Calculated properties

Task: estimate the WC result for ordered Mg0.5Zn0.5SiN2 (I-4, #82) (remark: doubtful: it includes the strain energy of another functional's geometry).
Answer: energy of formation -1.04 eV/atom

Q: What does GGA-PBEsol give for NiSiGe (F-43m, #216)?
A: The volume is 14.2 Å³/atom.

Q: What does r2SCAN meta-GGA give for AlNb2MoW2 (C2/m, #12)?
A: The density of states within about 0.4 eV of the Fermi level is 0.712 states/eV per atom, the shear modulus (Hill average) is 67.82 GPa, the Young's modulus (Hill average) is 184.6 GPa, the highest zone-centre vibration of the computed cell is 334.7 cm⁻¹, the energy of mixing from AlNb2Mo3 and AlNb2W3 in the Cmmm structure is 9.883 meV/atom and the Poisson's ratio (Hill average) is 0.360.

Q: What does r2SCAN meta-GGA give for AlAsO4 (P2/c) (remark: without LO-TO splitting)?
A: The top optical phonon is 842 cm-1.

Task: estimate the vdW-DF3-opt1 result for ZnAlBO4 (I-4, #82) ((001) in-plane biaxial strain of +0.8%).
Answer: energy relative to the unstrained cell 0.633 meV/atom and mean in-plane stress, positive in tension 1.445 GPa

Q: What does M06-SX give for SnCdSeTe (P63mc)?
A: The computed smallest direct gap is 0.939 eV.

Task: estimate the HSE06 hybrid DFT result for Cd7S5Te2 (R3m).
Answer: mean electron mass 0.14 m_e

Task: estimate the GGA-PBEsol result for ordered Mg0.4Cd0.2Zn0.4Se (R3m, #160).
Answer: elastic Debye temperature 231.2 K